Calculated properties

With r²SCAN+rVV10, we obtain for the band of the O-H stretch of OH bonded to Ru and Si (one mode per cell) at the reacting site after the step O-H* + RuCp2 → O-Ru(C5H5)* + CpH on α-cristobalite SiO2(101) with 4.9 single silanols per nm² (1.6 nm² cell) (remark: not checked against measurements; the product may have lower forms) an infrared intensity (per cell, field normal to the surface) of 7.7 km/mol.
With DFT-PBEsol, we obtain for the band of the twist of SiH2 bonded to two Si (one mode per cell) at the reacting site before the step Cl* + H* → HCl(g) (with one atom from each of two neighbouring top atoms that aren't dimerised (SiH-Cl and SiH-H); each site atom also has an outer H) on otherwise H-passivated Si(001)-(2×1) surface (in-plane cell area of 2.4 nm²) (remark: not checked against measurements) an infrared intensity (per cell, field normal to the surface) of 0.0 km/mol.